First-principles data

With rev-vdW-DF2, we obtain for a nanosheet of GeBi2Te4 in #160 (2 monolayers) (remark: doubtful) an electron work function of 5.44 eV.

Calculations on a (110)-oriented surface of chalcopyrite copper thiogallate (3.8 Å slab) with PET-MAD-S 1.6 (machine-learned potential) yield a surface energy per unit area of 0.45 J/m2.

Calculations on a sheet of SnSSe in P3m1 (2 layers) with LDA yield a VBM depth below vacuum of 6.36 eV.

Calculations on a nanosheet of GeSiO3 in #148 (2 monolayers) with rev-vdW-DF2 yield an electron affinity of 2.46 eV.